First-principles data

compound  space group  method  remark  total magnetic moment per atom [μB/atom]
B3 beryllium telluride  -  r2SCAN+rVV10  -  0.00
NaCuS  Cmcm  r2SCAN+rVV10  -  0.00
Ru2Os4B7H  P6_3/mmc  GGA-PBEsol  -  0.00
strontium pyroniobate  P2_1  r²SCAN  -  0.00
LiLuMg2Si2  P-3m1  r²SCAN  -  0.00
NaSr2SbO  Cmcm  r²SCAN  -  0.00
NaScZr2N4  R-3m  r²SCAN  -  0.00
NaTlPtS2  Cmc2_1  GGA-PBE  -  0.00
CaCdS2  P4/mmm  HSE  -  0.00
KTa3Te3  P2_1/m  r2SCAN+rVV10  -  0.00
Na4Zn3Ni9O16  P2/m  r²SCAN  the magnetic order is undecided  0.19
LiZnAl6  Fm-3m  GGA-PBEsol  -  0.00
Li4(BH4)(NH2)3  I2_13  r²SCAN  -  0.00
BaZr(AsO4)2  C2/m  r2SCAN+rVV10  -  0.00
PICl6  P-42_1m  r2SCAN+D4  -  0.00
AsIO4  P4/n  r2SCAN+D4  -  0.00